First-principles data

InNiRuZr (#216) / DFT-r2SCAN / real relative permittivity (n² − k²) at 633 nm 9.1 / Im(ε) at 633 nm 18
F₄HgRa (#15) / r²SCAN shifted to the HSE06 gap / zero-frequency electronic refractive index 1.60 / high-frequency dielectric constant ε_∞ 2.55 / refractive index at 589 nm 1.61 / birefringence Δn at long wavelengths 0.044 / birefringence at 589 nm 0.046 / Abbe number (ν_d) 52
CeLiOSe (#129) / DFT-r2SCAN / E_form -2.63 eV atom⁻¹
AsNbZr (#139) / DFT-r2SCAN / V/N 18.4 Å3/atom
Au₃Ca₄Pd₂ (#164) / DFT-r2SCAN / average net Bader charge per Ca atom 1.36 e / average net Bader charge per Pd atom -1.19 e / average net Bader charge per Au atom -1.02 e
BF₉Ge₃ (#14) / r²SCAN+rVV10 / V/N 13.9 Å3/atom
Y8As3NSe4 (R-3m) / DFT-r2SCAN / N 2p electron count per atom (filled states) 4.2 / occupied N 2p band center relative to the Fermi level -3.72 eV / Se 4p electron count per atom (filled states) 4.7 / occupied Se 4p band center relative to the Fermi level -4.67 eV
CrCs₂SSe₂ (#15) / r²SCAN+rVV10 / density of states effective mass for electrons 4.3 m_0 / 300 K effective density of conduction-band states N_C 2.3e+20 cm⁻³ / energy distance to the next-lowest conduction band with the same spin orientation 0.00 eV / energy of the opposite-spin conduction band minimum above the CBM 1.18 eV / hole effective mass 2.6 m_0 / DOS effective mass m*_DOS (holes) 3.9 m_0
C₇H₇ClCuNO (#14) / r²SCAN+rVV10 / electron effective mass at 3° from the a axis 6.3 m_0 / electron effective mass along the b axis 22 m_0 / effective mass of electrons at an angle of 3° to the normal of the ab plane 32 m_0
BaIn₆La (#25) / DFT-r2SCAN / elastic modulus c11 70.5 GPa / elastic modulus c12 32.2 GPa / elastic modulus c13 34.9 GPa / elastic modulus c22 52.8 GPa / elastic modulus c23 34.4 GPa / elastic modulus c33 60.8 GPa
CuFeGe (#129) / DFT-r2SCAN / avg. Bader vol. (Fe) 11.2 Å³ / avg. Bader vol. (Cu) 12.5 Å³ / avg. Bader vol. (Ge) 16.3 Å³
Al₈Mg (#139) / DFT-r2SCAN (remark: metallic, and in good metals electrons carry most of the heat) / B/G 1.94 / longitudinal sound velocity 7.25 km s⁻¹ / S-wave velocity V_S 4.00 km s⁻¹ / average speed of sound 4.46 km s⁻¹ / Debye temperature (Θ_D) 521 K / minimum phonon thermal conductivity 1.3 W m⁻¹ K⁻¹